With HSE06, we obtain for a substitutional N impurity at the O site in a sheet of Sn2CdO2Br2 (doped with 25% nitrogen) a theoretical width of the largest electronic gap close to E_F of 2.703 eV and a theoretical E_LUMO − E_HOMO of 0.000 eV.
Calculations on the (110) surface plane of GaPtGe (space group F-43m) (t_film = 4.2 Å) with r2SCAN yield a surface energy γ of 1.0 J m-2.
With PBEsol, we obtain for a substitutional vanadium impurity at the Zr site in PdZrBa2O6 (space group Fm-3m) (1 out of 4) (remark: doubtful) a cell spin magnetic moment of 0.407 μ_B and a max. atomic spin moment m_s of 0.088 μ_B.
Calculations on Y8Si3Te3Se (space group R-3m) with r²SCAN+D3(BJ) yield an average DOS within approximately ±0.4 eV of the Fermi level of 0.354 states/eV per atom.
With r2SCAN, we obtain for a substitutional As impurity at the Se site in Al2MgSe4 (space group P-42m) (1 out of 16) a cell spin magnetic moment of 1 μ_B and a max. atomic spin moment m_s of 0.417 μ_B.
Calculations on S substituting for Te (site 2 of 5) in SnGe7Se3Te5 (space group Pm) (1 in 10) with SevenNet-l3i5 (machine-learned potential) yield a substitution energy E_sub of -0.2 eV.
Calculations on a neutral In vacancy (site 2 of 2) in In2Al5P4As3 (space group R3m) (42-atom cell) with PBEsol yield a theoretical E_LUMO − E_HOMO of 0.000 eV.
Calculations on InLaO (space group P4/nmm) with N12 yield an average volume per atom of 23 Å3/atom.
Calculations on the (001) surface plane of WTiSi4 (space group C2/m) (t_film = 14.1 Å) with PBEsol yield an E_vac − E_F of 4.7 eV.
With rVV10, we obtain for a 2D sheet of RuMnSe2 (space group P-4m2) (3-layer slab) an E_vac − E_F of 4.4 eV.
Calculations on the (100) surface plane of AlWO4 (space group Cmmm) (t_film = 15.9 Å) with HSE06 (remark: doubtful: the k-mesh, or the interpolation on it, may be too coarse) yield an E_vac − E_F of 7.3 eV.
With r2SCAN, we obtain for Pt6Cu2Zn (space group Fmmm) a lattice constant a of 3.890 Å, a lattice constant b of 11.26 Å, a cell length c of 11.69 Å, a density ρ of 17.69 g/cc, an average nearest-neighbor distance of 2.633 Å and a mean bond length at the Cu site for 12-fold coordination of 2.679 Å.
Calculations on the (110) surface of Ge2STe (space group P21/m) (6.6 Å film) with HSEsol+SOC yield an E_vac − E_VBM of 5.4 eV.
Calculations on a neutral Al monovacancy in ordered BaGa0.5Al0.5 (space group R3m) (vs. pure elements, 28 atoms/cell) with r2SCAN yield an energy of formation of 1.5 eV.
With r2SCAN, we obtain for a substitutional Mn impurity at the Fe site (site 2 of 2) in BiFe2CaO6 (space group R3) (1 out of 8) an average DOS within approximately ±0.4 eV of the Fermi level of 0.140 states/eV per atom, a spin polarization P close to the Fermi level of 44.19 %, a cell spin magnetic moment of 35 μ_B and a max. atomic spin moment m_s of 3.753 μ_B.
When GeSe (Pnma) is measured, the band gap is 1.08 eV (indirect). Calculations on orthorhombic germanium(II) selenide with HSE06 yield a theoretical width of the largest electronic gap close to E_F of 1.432 eV and a theoretical E_LUMO − E_HOMO of 1.432 eV.